DFT results

- D022-Mn<sub>3</sub>Ga (I4/mmm), +2% uniaxial strain along [001]: r2SCAN lowest optical phonon frequency at Γ (imaginary shown as negative) 177.8 cm⁻¹
- Zn<sub>7</sub>S<sub>3</sub>Te<sub>4</sub> (Imm2), +4.5% shear strain between [001] and [100]: Stillinger-Weber (force field) (remark: without LO-TO splitting) maximum zone-center phonon frequency (no LO-TO splitting) 458 cm⁻¹
- Co<sub>4</sub>Sb<sub>4</sub>TeSe<sub>3</sub> (R3): vdW-DF hole effective mass m<sub>h</sub>* harmonically averaged over directions 0.424 m_e
- SrRuZn (P-6m2): mBEEF formation energy 0.24 eV per atom